Task: estimate the r2SCAN result for Hf2Pd3Au4 (C2/m).
Answer: formation energy per atom -0.6 eV/atom

Task: estimate the PBEsol result for Ag1 O4 Sb1 Zn1 (I$\bar{4}$, tetragonal).
Answer: formation energy per atom -1.0 eV/atom

Task: estimate the HSE06 result for zirconium diselenide (P4/nmm, tetragonal) (remark: doubtful: it includes the strain energy of another functional's geometry).
Answer: formation energy per atom -1.2 eV/atom

Q: What does r2SCAN give for Fe$_{2}$PdAlC (iron palladium aluminum carbide) (P4/mmm, tetragonal) (remark: doubtful)?
A: The formation energy per atom is 0.0 eV/atom.

Q: What does HSE06 give for Mn1 N2 O2 (P$\bar{3}$m1, trigonal) (remark: doubtful: it includes the strain energy of another functional's geometry)?
A: The formation energy per atom is -0.9 eV/atom.

Q: What does SevenNet-0 (machine-learned potential) give for Cu2 Ga3 Ni1 Sc2 Zr1 (Ima2, orthorhombic)?
A: The formation energy per atom is -0.6 eV/atom.

Q: What does SevenNet-l3i5 (machine-learned potential) give for copper(I) hexafluoroantimonate (P3m1, trigonal) (remark: doubtful: it includes the strain energy of another functional's geometry)?
A: The formation energy per atom is -2.0 eV/atom.

Task: estimate the PBEsol result for Hg2PbS3 (P-3m1).
Answer: formation energy per atom -0.3 eV/atom